DFT results

PbReO4Cl (C2/m) / r²SCAN+rVV10 / electron DOS mass mde: 4.4 mₑ / conduction-band effective DOS at 300 K: 2.3e+20 per cm³ / energy separation to the next conduction band: 0.09 eV / valence-band hole effective mass: 6.6 mₑ / m*_DOS,h: 8.5 mₑ / hole effective density of states (Nv) at 300 K: 6.3e+20 per cm³